Computed values

DFT (r2SCAN) run on AgHf2Sb3 [P-4m2], Nb substituting for Hf, 1 in 8 finished: mean density of states in a window of roughly ±0.4 eV centred on EF = 0.447 states/eV per atom
HSE06@PBE run on GaAs, film with its surfaces parallel to the (10-10) planes, approx. thickness 10 Å, P instead of the outermost As finished: E_vac − E_VBM = 5.59 eV